Calculated properties

pristine NiAl (110) facet, O atom (bonded to S, and to Al of the surface) of intact adsorbed SO2, coverage 1.08 per nm² by r²SCAN on r²SCAN+rVV10 geometries → ground-state partial charge on O from Bader analysis -1.37 e, QTAIM charge of O in the presence of the core hole, including the hole's charge -0.84 e, increase in the adsorbate's Bader electron population with the core hole (an overestimate of the charge transfer) 0.61
InP [F-43m], under a constant hydrostatic pressure of 4 GPa, in tension along [111], other stresses relaxed, stress and strain counted from the hydrostatic state by PBEsol (remark: past the first instability in r2SCAN) → tensile Cauchy stress σ at a strain of 17.5% 16.9 GPa, tensile Cauchy stress σ at a strain of 20% 17.5 GPa, tensile Cauchy stress σ at a strain of 21.5% 17.6 GPa, tensile Cauchy stress σ at a strain of 22.5% 17.5 GPa, tensile Cauchy stress σ at a strain of 23.8% 17.4 GPa, tensile Cauchy stress σ at a strain of 25% 16.8 GPa
Co→Al substitution (Co in place of Al) at the Σ3 (111)[11̄0] symmetric tilt GB in CsCl-structure RuAl, substituting on the most compressed Al site, one solute atom per 0.62 nm² by r²SCAN (remark: not checked against measurements) → solute binding energy relative to a substitutional site in bulk RuAl, negative if bound -0.19 eV
a free-standing (100) film of 6 cation layers cut from polar orthorhombic (Pca21) ZrO2, polar axis c, at +3% biaxial strain, bare by LDA on r²SCAN+rVV10 geometries (remark: not checked against measurements; it may have no barrier to the lower form; only metastable) → surface energy γ (mean of both faces, relative to the equally strained crystal) 1.8 J/m^2, energy relative to the unstrained bulk monoclinic (P21/c) phase 674.2 meV per cation, vacuum-level difference ΔE_vac between the two sides (absolute value) 0.16 eV
F-for-O substitution in amorphous Ga-Zn oxide with 1 Ga to every 5 Zn, at an O site originally bonded to Ga at 1.81 Å, Zn at 1.86 Å, Zn at 1.92 Å, Fermi level at the conduction band minimum, against ½F2 and ½O2 by HSE06 (remark: a learned potential made the glass; not checked against measurements; one site in one model) → defect formation energy E^f[X^q] for q = +1 -0.71 eV
Σ51(117)[11̄0] symmetric tilt GB in fcc Rh by PBEsol (remark: the same calculation in r2SCAN missed its lab check) → grain boundary energy per unit area 1.575 J/m^2
dried amorphous SiO₂ substrate with exposed, strained silicon sites and 1.4 × 10¹⁴ free OH groups per cm², surface O atom (bonded to Si, and to Ta of the adsorbate; 1.1 Å below the adsorbate-free surface's top heavy atom) beside reacted TaCl5 (inserted into a surface Si-O bond), coverage 0.69 per nm² by r²SCAN on r²SCAN+rVV10 geometries (remark: one small patch, and a learned potential made the glass; the surface is metastable, as it has a lower form; other products may be lower) → ground-state partial charge on O from Bader analysis -1.38 e, QTAIM charge of O in the presence of the core hole, including the hole's charge -0.83 e
gas-phase ion-pair formation e⁻ + Al(allyl)3 → Al(allyl)2⁺ + allyl⁻ + e⁻ by ωB97M-V//ωB97X-D3(BJ) (remark: not checked against measurements) → thermochemical onset at 0 K 8.02 eV